α-cristobalite SiO2(101) with 4.9 single silanols per nm², band of the Si-O stretch of OH bonded to Si (mixed with the motion of the slab's own bonds; the lower in wavenumber of 2 such; 3 modes per cell) at the reacting site after the step O-SiMe3* + MoO2Cl2 → O-MoO2Cl* + SiMe3Cl (earlier: SiMe3(NMe2) binds at O-H and loses NMe2 as HNMe2), 1.6 nm² cell | r2SCAN+rVV10 (remark: not checked against measurements; the product may have lower forms) | infrared intensity (per cell, field normal to the surface) 160 km/mol